Computed values

| formula | system | functional | remark | E_surf (mean of both faces) [J/m2] | ΔE vs. bulk monoclinic (P21/c) [meV per cation] | total energy of the corresponding bulk phase relative to the bulk m-phase (P21/c) [meV per cation] | magnitude of the vacuum-level offset between the two faces [eV] |
|---|---|---|---|---|---|---|---|
| a free-standing (201) film of 12 cation layers cut from antipolar orthorhombic (Pbca) ZrO2 | indexed on a 10.1 × 5.3 × 5.1 Å cell, bare | r2SCAN+rVV10 | not checked against measurements | 1.8 | 366.5 | 21.0 | 0.00 |